Computed values

| Crystal | Space group | System | Functional | Computed Eg (direct) [eV] |
|---|---|---|---|---|
| dicesium trisulfide(100) | Cmc21 | film thickness 3.9 Å | PBE | 1.577 |